crystal  space group  functional  compression modulus [GPa]
Ta₃Te₂ (tantalum telluride)  P4/nmm  r2SCAN+rVV10  63
CoBe4Si  P-6m2  r2SCAN meta-GGA  156
Au₆PbSn intermetallic  P4/nmm  DFT (PBEsol)  84
Na₂CrO₄ (sodium chromium oxide)  Fddd  r2SCAN meta-GGA  42